DFT (r2SCAN) run on Ga on Hf's site near the interface of amorphous HfO2 on amorphous In3GaZn2O8, 5.8 Å into the amorphous HfO2 from interface 1, at a site bonded to 6 O (remark: one site in one model; one charge is only metastable; the same calculation in HSE06 missed its lab check) finished: 0/-1 CTL referenced to the VBM of amorphous In3GaZn2O8 = -0.35 eV
DFT (r2SCAN) run on Zn replacing Al near the interface of an amorphous Al2O3 layer on amorphous In3GaZn2O8, z = 0.3 Å into a-Al2O3 (z = 0 at interface 1), bonding neighbors: 4 O (remark: one site in one model; the glass itself may hold the carrier; the same calculation in HSE06 missed its lab check) finished: 0/-1 CTL referenced to the VBM of amorphous In3GaZn2O8 = 0.26 eV